First-principles data

Calculations on orthorhombic Ti$_2$ZrAs [Cmcm, orthorhombic] with r2SCAN yield a principal component of the electric field gradient at the zirconium site of -5.57 ×10²¹ V/m², an EFG asymmetry parameter η at the Zr site of 0.64, a modulus of the zirconium nuclear quadrupole coupling e²Qq/h of 23.7 MHz, a highest Zr NQR frequency of 6.66 MHz, a principal component of the electric field gradient at the titanium site of -1.96 ×10²¹ V/m² and an EFG asymmetry parameter η at the Ti site of 0.82.